Compound & Space group & Functional & Result \\
\hline
monoclinic Ni$_{3}$BaAs$_{2}$ & C2/m & r2SCAN & Ba 5d contribution to N(E$_{F}$) in states per eV per Ba atom 0.49; Ni 3d contribution to N(E$_{F}$) in states per eV per Ni atom 0.97; As 4s contribution to N(E$_{F}$) in states per eV per As atom 0.034; As 4p contribution to N(E$_{F}$) in states per eV per As atom 0.50 \\
orthorhombic ZnCu$_{3}$Sr$_{3}$ & Cmcm & r2SCAN & Sr 4d contribution to N(E$_{F}$) in states per eV per Sr atom 0.55; Cu 3d contribution to N(E$_{F}$) in states per eV per Cu atom 0.054; Zn 3d contribution to N(E$_{F}$) in states per eV per Zn atom 0.006 \\